Calculated properties

[DFT-PBEsol] coincidence interface of Mo(110) with N-terminated wurtzite AlN(000-1), domain-matched at 6:5 surface unit cells, 19.5° twist, AlN carrying strains of 1.4% and -0.6% (remark: not checked against measurements; an idealized interface): work of separation for cohesive failure in the Mo, leaving its interfacial layer bonded to the other side = 5.84 J m-2
[r²SCAN+rVV10] a free-standing (010) film of 6 cation layers cut from polar orthorhombic (Pca21) ZrO2, polar axis c, with 1 × (O replaced by 2 F) on each face per 27 Å² cell (remark: not checked against measurements): mean effective coordination number CN_eff for cation plane 1 from the top surface and its counterpart from the bottom surface = 5.75, mean effective coordination number CN_eff for cation plane 2 from the top surface and its counterpart from the bottom surface = 6.7, mean effective coordination number CN_eff for cation plane 3 from the top surface and its counterpart from the bottom surface = 6.8
[r²SCAN+rVV10//rev-vdW-DF2] dissociation of adsorbed CHCO into adsorbed CHC and O on O-precovered Ru(0001) (11.8 O atoms per nm²), 1.02 nm² of surface per periodic cell (remark: the same calculation in rev-vdW-DF2 missed its lab check on clean surfaces' barriers; an adsorbed state may be short-lived): Ea from the adsorbed reactant = 2.46 eV
[optB88-vdW//r²SCAN+rVV10] bare W(110) surface, reaction Mo(C6H6)2 → C12H11Mo* + H* (by C-H scission) at a full inhibitor layer of aniline (bound by aniline → C6H6N* + ½ H2; 2.0 per nm²), less one molecule per cell,, cell footprint 1.48 nm² (remark: not checked against measurements; an unconfirmed saddle): activation barrier relative to the adsorbed state = 0.20 eV
[DFT-HSE06] an O vacancy with added F near the interface of amorphous Al2O3 on amorphous In3GaZn2O8, 0.4 Å into the amorphous In3GaZn2O8 from interface 1 (remark: one site in one model): net spin magnetic moment in charge state +1 = 0.00 Bohr magnetons, distance from the F atom to its nearest bonded neighbor, Al, in the +1 charge state = 1.945 Å, IAO charge of the F atom, charge state +1 = -0.60 e
[rev-vdW-DF2] CHCHCCHO adsorbed on the Ir(111) surface (remark: this method missed its lab check): energy of formation from CH4(g), H2O(g) and H2(g) = 3.95 eV
[HSE06 on r²SCAN geometries] amorphous InGaZnO4 (cooled at 3 K/ps), O atom (bonded to 2 In, 1 Ga and 1 Zn; 3.90 Å from the defect) at an O vacancy holding one H (charge -1; as H on metal; the missing O was bonded to 2 In, 1 Ga and 1 Zn; nearest metals In at 1.3 Å, In at 2.1 Å, Ga at 2.3 Å, Zn at 2.7 Å and Ga at 3.4 Å) (remark: such values missed their lab check; a learned potential made the glass; metals trap two of the electrons, and in HSE06 such forms are almost never as stable as charge +1): C_Q(¹⁷O) = -3.49 MHz
[r²SCAN-D4/SMD//B3LYP-D4] aqueous cleavage of the In-O bond of In(OH)2(H2O)-OZn(OH)(H2O)2 (a cluster model of an oxide of In, Ga, Zn or Sn, such as IGZO or ITO) by HF2⁻, microsolvated by 3 extra waters, 1 mol/L etchant, metal binds the entering ligand first (remark: this method missed its lab check; includes the metal's uptake of water; the metal may hold too few waters; forms with a further bridge, which can be much lower, were left out): ΔGRC relative to isolated reactants (T = 25 °C) = -32.4 kJ/mol, Gibbs free energy of the first transition state (In-F bond formation) relative to the separated reactants at 25 °C = -10.8 kJ/mol, relative Gibbs energy of intermediate 1 (bond intact, new group other than H2O on the metal center, 25 °C, separated reactants = 0) = -49.5 kJ/mol, G(TS2) − ΣG(isolated reactants) for the In–F bond-forming step at 25 °C = -27.7 kJ/mol, ΔG(IM2) relative to isolated reactants (bond unbroken, new metal-bound group other than H₂O, T = 25 °C) = -61.5 kJ/mol, Gibbs free energy change at 25 °C from the separated reactants to the third transition state (2 H transfers) = -39.1 kJ/mol
[ωB97M-V/SMD//B3LYP-D4] aqueous cleavage of the Si-H bond of SiH-H on an edge of a ten-atom cage cut from silicon and capped with H, as on a (100) face (a cluster model of silicon) by HF, extra explicit waters: 3, etchant: 1 M, mechanism: associative (remark: this method missed its lab check): ΔEel(separated reactants → reactant complex) = -22.3 kJ/mol, Eel(TS1) − Eel(separated reactants) for Si–F bond formation with 2 H transfers = 23.9 kJ/mol, relative electronic energy of the adduct intermediate (separated reactants set to zero) = 21.6 kJ/mol, electronic energy of the second transition state (Si–H bond breaking with hydrogen transfer) with respect to the isolated reactants = 39.4 kJ/mol, product complex (PC) electronic energy relative to infinitely separated reactants = -55.4 kJ/mol
[rev-vdW-DF2//r²SCAN+rVV10] LaF3 (0001) surface, reaction La(HCOO)2* + F* → La vacancy + LaF(HCOO)2(g) at a top La atom (originally bonded to 9 F), simulation cell with a 1.33 nm² cross-section parallel to the surface (remark: not checked against measurements): E_des of the etch product = 5.26 eV
[r²SCAN ΔSCF on HSE06 geometries] amorphous SiO2 on amorphous InGaZnO4 (model 2), Si atom (bonded to 4 O at 1.56 to 1.88 Å; 2.9 Å from the defect's centre; 4.9 Å into the amorphous SiO2 from the interface) at an O vacancy (charge +2; 4.4 Å into the amorphous SiO2 from the interface) in a stack (remark: atoms' shifts narrowly missed their lab check; one small model of the interface; not converged with the cell's size; a final state kept from drawing electrons into an empty level; the frozen core made Si's shifts 12% too large in test molecules): Si 2p binding energy shift relative to the average inside the defect-free amorphous SiO2 = 2.29 eV
[DFT-r2SCAN] amorphous In-Ga oxide (In:Ga = 1:1), In atom (bonded to 5 O; 3.50 Å from the defect) at an O vacancy holding two H (charge +2; as one H on metal and a hydroxyl; the missing O was bonded to 1 In and 2 Ga; nearest metals Ga at 1.8 Å, Ga at 1.9 Å, In at 2.4 Å, Ga at 3.4 Å and In at 3.8 Å) (remark: such values missed their lab check, which had only other elements; a learned potential made the glass): nuclear quadrupole interaction constant C_Q(¹¹⁵In) = -151 MHz, asymmetry parameter η of the electric field gradient tensor = 0.77